Computed values

hydroxylated monoclinic HfO₂(1̄11) surface (2.3 terminal OH/nm², 2.3 bridging OH/nm²), surface Hf atom (bonded to 6 O, and to N of the adsorbate; 1.5 Å below the adsorbate-free surface's top heavy atom) beside the adsorbed product of the step O-W(NtBu)2(NMe2)* + H2O → O-W(NtBu)2(OH)* + HNMe2 (earlier: W(NtBu)2(NMe2)2 binds at O-H and loses NMe2 as HNMe2), θ = 0.76 nm⁻²
functional: r2SCAN on r2SCAN+rVV10 geometries
remark: the product may have lower forms
ground-state Bader charge of Hf: 2.65 e
Bader charge on core-ionised Hf, counting the hole's positive charge: 2.77 e